SrIr2As2(100) surface in I4/mmm, d_slab = 4.0 Å by r2SCAN meta-GGA -> nearest-neighbor distance averaged over all atoms 2.527 Å, slab thickness between the outermost nuclei 3.450 Å, closest atom–atom distance 2.352 Å
Sc2Se3(001) surface in Fddd, d_slab = 11.4 Å by HSE06 hybrid DFT -> nearest-neighbor distance averaged over all atoms 2.619 Å, slab thickness between the outermost nuclei 9.668 Å, closest atom–atom distance 2.555 Å
NaAuC2(110) surface in P4/mmm, d_slab = 5.3 Å by HSE06 hybrid DFT -> nearest-neighbor distance averaged over all atoms 1.789 Å, slab thickness between the outermost nuclei 2.882 Å, closest atom–atom distance 1.236 Å
CrPt(101) surface in P4/mmm, d_slab = 13.0 Å by DFT (PBEsol) (remark: not the ground state; doubtful: the cells may be in different spin or electronic states, so their differences needn't come from the stated change) -> nearest-neighbor distance averaged over all atoms 2.545 Å, closest atom–atom distance 2.389 Å
K2CdSnS4 in I-42m, (001) surface, 13.4 Å film by HSE06 hybrid DFT -> nearest-neighbor distance averaged over all atoms 2.596 Å, slab thickness between the outermost nuclei 13.12 Å, closest atom–atom distance 2.359 Å
RuFe2Al3(110) surface in P4/mmm, d_slab = 8.2 Å by DFT (PBEsol) -> nearest-neighbor distance averaged over all atoms 2.479 Å, slab thickness between the outermost nuclei 6.740 Å, closest atom–atom distance 2.438 Å
PtNi2Si4(11-20) surface in R-3m, d_slab = 5.5 Å by r2SCAN meta-GGA -> nearest-neighbor distance averaged over all atoms 2.281 Å, slab thickness between the outermost nuclei 3.762 Å, closest atom–atom distance 2.234 Å
ScNi2Ga in Fm-3m, (110) surface, 4.2 Å film by r2SCAN meta-GGA -> nearest-neighbor distance averaged over all atoms 2.452 Å, slab thickness between the outermost nuclei 2.593 Å, closest atom–atom distance 2.448 Å
CsBi2F7, slab model of the (100) surface, ca. 7 Å thick, in the ordered crystal's own setting, outermost F sites occupied by Cl by DFT (PBEsol) -> nearest-neighbor distance averaged over all atoms 2.429 Å, z_max − z_min of the atomic positions 7.650 Å, minimum distance d_min from a substitution site to any atom in the rest of the slab 2.552 Å
Hg2Zn3Se4Te in Imm2, (010) surface, 6.3 Å film by r2SCAN meta-GGA -> nearest-neighbor distance averaged over all atoms 2.513 Å, slab thickness between the outermost nuclei 4.723 Å, closest atom–atom distance 2.421 Å
Mg2CuAs2O8(001) surface in P-1, d_slab = 12.4 Å by HSE06 hybrid DFT -> nearest-neighbor distance averaged over all atoms 1.741 Å, slab thickness between the outermost nuclei 10.89 Å, closest atom–atom distance 1.654 Å
Mg2Nb2O7(010) surface in C2/m, d_slab = 4.4 Å by HSE06 hybrid DFT -> nearest-neighbor distance averaged over all atoms 1.875 Å, slab thickness between the outermost nuclei 2.982 Å, closest atom–atom distance 1.811 Å